Crystal  Space group  Case  Functional  Remark  Result  experiment
monoclinic Cu2CdSnS3Se  Cm, No. 8  point defect Bi(Sn), 1 in 4  DFT (PBEsol)  doubtful  total spin moment m_s of the cell 0.240 Bohr magnetons; maximum atom-resolved spin moment 0.026 Bohr magnetons  -
cubic Cr23C6  Fm-3m, No. 225  point defect Ga(Cr) (4-fold site), 1 in 23  r2SCAN+rVV10  -  N(E) within ~0.4 eV of E_F 0.821 states/eV per atom  -
trigonal Ag4Cu5  P3m1, No. 156  -  SevenNet-l3i5 (machine-learned potential)  -  bulk modulus K 113 GPa  -
Sc2Ag2C  R-3m  (11-20) surface, 9.7 Å film  r2SCAN meta-GGA  -  vacuum work function 2.99 eV  -
tetragonal Hf4CoP  P4/mcc, No. 124  -  PBEsol+DMFT  -  long-time d-shell moment in the paramagnet (maximum over sites) 0.109 Bohr magnetons; largest equal-time local magnetic moment of any d shell 1.434 Bohr magnetons; effective mass enhancement 1.052  -
monoclinic Ti2TaW2Mo4(001)  C2/m, No. 12  6.7 Å film  HSE06 hybrid DFT  -  vacuum work function 4.65 eV  -
hexagonal KBaSb(10-10)  P63/mmc, No. 194  10.3 Å film  r2SCAN meta-GGA  -  vacuum work function 3.31 eV  -
triclinic Y3Au7Ga4  P-1, No. 2  -  DFT (PBEsol)  -  N(E) within ~0.4 eV of E_F 0.482 states/eV per atom  -
tetragonal CaZrIr2  P4/mmm, No. 123  -  PET-OMAD-S (machine-learned potential)  -  bulk modulus K 126 GPa  -
hexagonal ordered SrGa1.5Al0.5  P-6m2, No. 187  point defect Sn(Ga) (site 2 of 3), 1 in 12  PET-OMat-S (machine-learned potential)  -  ΔE_sub -0.23 eV  -
tetragonal AgCl  P42/mnm, No. 136  -  HSE06 hybrid DFT  -  computed largest eigenvalue gap in the neighborhood of the Fermi level 2.739 eV; computed energy separation between the highest filled and lowest empty states 2.739 eV  AgCl (rock-salt, Fm-3m): band gap = 3.2 eV (300 K, indirect)
β-CuB4O7  -  point defect Si(B) (site 2 of 2), 1 in 16  DFT (PBEsol)  -  total spin moment m_s of the cell 3 Bohr magnetons; maximum atom-resolved spin moment 0.553 Bohr magnetons  -